DFT results

We ran DFT-PBEsol on the (100) surface of HfTiN (Pmn21) (7.8 Å film) and found that its electron work function is 3.26 eV.

When YSc (P$\bar{6}$m2, No. 187) (-2.4% biaxial strain in the (0001) plane) is calculated with rVV10, the electronic DOS in a window of about ±0.4 eV centered on the Fermi energy is 1.694 states/eV per atom.